We ran ensemble Monte Carlo (on r2SCAN's valleys corrected by HSE06) on sulvanite Cu3NbS4 (space group P-43m) (remark: still rising where the simulation ends) and found that its maximum of the electron velocity–field curve at 600 K is 0.277 10⁷ cm/s. We ran ensemble Monte Carlo (on r2SCAN's valleys corrected by HSE06) on Ag2InGaO4 (space group P-3m1) (remark: still rising where the simulation ends) and found that its maximum of the electron velocity–field curve at 600 K is 1.778 10⁷ cm/s.